Simulation summary

ZrSnPtS6 (space group P-31c) | GLLB-SC | CBM effective mass: 1.13 m0
BaAu2Si (space group R3m) | HSE06 | DOS near EF (about ±0.2 eV): 0.398 states/eV per atom | mean magnitude of the group velocity on the Fermi surface: 6.377 10⁵ m/s